Computed values

[ωB97M(2)//PBE0-D3(BJ)] gas-phase reaction Ru(PhEt)(cod) → Ru(cod) + PhEt, PhEt: ethylbenzene, cod: 1,5-cyclooctadiene (remark: not checked against measurements; far from the other functionals): bond dissociation enthalpy at 298 K = 308.6 kJ/mol
[ωB97M-V//PBE0-D3(BJ)] gas-phase reaction RhH(PF3)4 → Rh(PF3)4 + H (remark: not checked against measurements): bond dissociation enthalpy at 298 K = 321.2 kJ/mol, Gibbs energy of reaction at 298 K and 1 bar = 278 kJ/mol, Gibbs energy of reaction at 500 K and 1 bar = 249 kJ/mol, Gibbs energy of reaction at 700 K and 1 bar = 219 kJ/mol
[CCSD(T)//PBE0-D3(BJ)] gas-phase reaction SnMe(OH)3 → SnMe(OH)2 + OH (remark: not checked against measurements): bond dissociation enthalpy at 298 K = 390.9 kJ/mol
[r²SCAN-D4//PBE0-D3(BJ)] gas-phase reaction InMe2(NHiPr) → InMe2 + NHiPr (remark: not checked against measurements): bond dissociation enthalpy at 298 K = 269.5 kJ/mol
[ωB97M(2)//PBE0-D3(BJ)] gas-phase reaction MgCp2(OMe2) → MgCp2 + Me2O (remark: not checked against measurements): bond dissociation enthalpy at 298 K = 19.9 kJ/mol
[PBE0-D3(BJ)] gas-phase reaction ZnCl2 → ZnCl + Cl: bond dissociation enthalpy at 298 K = 422.0 kJ/mol, reaction entropy at 298 K and 1 bar = 136 J/(mol K)
[ωB97M-V//PBE0-D3(BJ) in PySCF] gas-phase reaction Cu(hfac)(PMe3) → Cu(hfac) + PMe3, hfac: hexafluoroacetylacetonato (remark: this method missed its lab check): bond dissociation enthalpy at 298 K = 176.3 kJ/mol
[ωB97M(2)//PBE0-D3(BJ)] gas-phase reaction ScCp2Me → ScCp2 + Me (remark: not checked against measurements): bond dissociation enthalpy at 298 K = 267.8 kJ/mol